DFT results

formula  space group  case  theory  remark  result
Sn<sub>3</sub>CuAg<sub>8</sub>  P3m1  at 2 GPa  OFR2  doubtful  electronic DOS in a window of about ±0.4 eV centered on the Fermi energy 0.354 states/eV per atom
Ni<sub>2</sub>Ir<sub>5</sub>Si<sub>2</sub>Ge<sub>2</sub>  P3m1  on the lattice of Co5Ni2Si2Ge2  PBEsol  -  electronic DOS in a window of about ±0.4 eV centered on the Fermi energy 0.527 states/eV per atom
VAu<sub>2</sub>BaSe<sub>4</sub>  I222  spins ferromagnetic  r2SCAN  -  electronic DOS in a window of about ±0.4 eV centered on the Fermi energy 0.261 states/eV per atom; spin polarization near the Fermi level 83.97 %; maximum site-projected spin moment 1.227 μ_B
Mo<sub>4</sub>Se<sub>6</sub>TeS  P1  -  rev-vdW-DF2  -  electronic DOS in a window of about ±0.4 eV centered on the Fermi energy 0.308 states/eV per atom
Ti<sub>4</sub>S<sub>4</sub>Se<sub>3</sub>Te  P3m1  -  mBEEF  -  electronic DOS in a window of about ±0.4 eV centered on the Fermi energy 0.341 states/eV per atom
Ni<sub>4</sub>Ca<sub>4</sub>Si<sub>3</sub>Ge  R3  -  PBEsol  -  electronic DOS in a window of about ±0.4 eV centered on the Fermi energy 0.388 states/eV per atom
Ti<sub>2</sub>MgO<sub>4</sub>  Fd-3m  -1.2% biaxial strain in the (111) plane  GFN1-xTB (tight binding)  -  electronic DOS in a window of about ±0.4 eV centered on the Fermi energy 1.073 states/eV per atom; energy relative to the unstrained structure 1.701 meV atom⁻¹; mean biaxial stress (tension positive) -2.768 GPa
MnIn<sub>3</sub>Cd<sub>2</sub>S<sub>8</sub>  R-3m  -  PBEsol  -  electronic DOS in a window of about ±0.4 eV centered on the Fermi energy 0.197 states/eV per atom; spin polarization near the Fermi level 42.48 %; maximum site-projected spin moment 3.547 μ_B
Ru<sub>6</sub>Nb<sub>2</sub>Ta<sub>3</sub>Hf  P4mm  -  BEEF-vdW  -  electronic DOS in a window of about ±0.4 eV centered on the Fermi energy 0.901 states/eV per atom
SnPd<sub>2</sub>Pt  P4/mmm  -  optB86b-vdW  -  electronic DOS in a window of about ±0.4 eV centered on the Fermi energy 0.360 states/eV per atom
Cu<sub>2</sub>Cd<sub>4</sub>S<sub>5</sub>O  C2/m  at 10 GPa  PBEsol  -  electronic DOS in a window of about ±0.4 eV centered on the Fermi energy 0.266 states/eV per atom
Zr<sub>6</sub>GeSb<sub>2</sub>  P-6  -  AM05  -  electronic DOS in a window of about ±0.4 eV centered on the Fermi energy 0.645 states/eV per atom